Computed values

formula	symmetry	theory	density ρ [g cm⁻³]	decomposition energy ΔEd (compound minus competing phases) [meV/atom]	cohesion energy [eV per atom]
In2CrTe6	P-1	r²SCAN+rVV10	5.95	62	2.98